First-principles data

| compound | symmetry | case | theory | result |
|---|---|---|---|---|
| indium(III) phosphide | F4̄3m | ordered alloy with gallium at a site fraction x = 1/4 on the indium sublattice, neutral In₃GaP₄ supercell, space group P4̄3m | RPBE | mean lattice constant a (of the host's cell) 5.901 Å |
| gallium(III) nitride | P6₃mc | ordered alloy with iron at a site fraction x = 1/8 on the gallium sublattice, wurtzite, charge-neutral Ga₇FeN₈ supercell, space group P3m1 | DFT-PBEsol | mean lattice constant a (of the host's cell) 3.188 Å; mean lattice constant c (of the host's cell) 5.192 Å |
| silicon | Fd3̄m | ordered alloy with germanium at a site fraction x = 1/16 on the silicon sublattice, neutral Si₁₅Ge supercell, space group F4̄3m | RPBE | mean lattice constant a (of the host's cell) 5.514 Å |
| AlN | P63mc | ordered alloy with Ga on 1 of 6 Al sites, wurtzite structure, neutral Al5GaN6 cell of symmetry P31m | DFT-r2SCAN | mean lattice constant a (of the host's cell) 3.117 Å; mean lattice constant c (of the host's cell) 5.018 Å; volume change per Ga atom (from the pure host) 2.1 Å³ |
| germanium | Fd3̄m | ordered alloy with magnesium at a site fraction x = 1/16 on the germanium sublattice, neutral Ge₁₅Mg supercell, space group F4̄3m | RPBE | mean lattice constant a (of the host's cell) 5.874 Å |
| gallium(III) arsenide | F4̄3m | ordered alloy with antimony at a site fraction x = 1/8 on the arsenic sublattice, neutral Ga₈As₇Sb supercell, space group F4̄3m | DFT-r2SCAN | mean lattice constant a (of the host's cell) 5.731 Å; volume change per Sb atom (from the pure host) 11.9 Å³ |